Simulation summary

crystal	symmetry	system	functional	remark	result
TiSnTaS6	#8	sheet, number of layers: 1	r2SCAN+D3(BJ)	-	N(E) within ~0.2 eV of EF 0.286 states/eV per atom
CuIn6Sb2(10-10) surface	#189	6.8 Å thin film	MACE-MPA-0 (machine-learned potential)	-	specific surface energy 0.28 J m-2
Sn4Sb3Te	#65	point defect I_Te, 1/4 substitution	r2SCAN+SOC	doubtful: it includes the strain energy of another functional's geometry	ΔE_sub -0.09 eV
Mg4ZnSTe3Se	P1	-	r²SCAN	-	formation energy from the elements -1.11 eV/atom
Mg3MnO4	Pmmm	-	B3LYP	-	calculated widest DOS gap near the Fermi level EF 4.318 eV; calculated energy of the lowest unoccupied state relative to the highest occupied state 4.318 eV; highest spin magnetic moment among all atomic sites 4.481 μ_B
Sc4IrPd3	#123	point defect Ag_Pd (14-fold site), 1/12 substitution	r2SCAN+rVV10+SOC	-	N(E) within ~0.4 eV of EF 0.615 states/eV per atom
Zr2PtPdGa2	P-6m2	(11-20) surface, 8.9 Å film	PBEsol	-	specific surface energy 1.95 J m-2
ordered AlP0.2As0.2Sb0.6(11-20) surface	#160	8.4 Å thin film	mTASK	-	valence band maximum below the vacuum level 5.35 eV